First-principles data

- ordered Hf0.5Zr0.5N in #166, (10-10) surface, film 5.5 angstroms in thickness: DFT (PBEsol) density of states within about 0.2 eV of the Fermi energy 0.444 states/eV per atom